Computed values

We ran PET-OMAD-S (machine-learned potential) on monoclinic Sc₆AlGaSi₄ (space group C2/m) and found that its min. optical phonon freq. at Γ (imag. as negative) is 100.4 cm-1.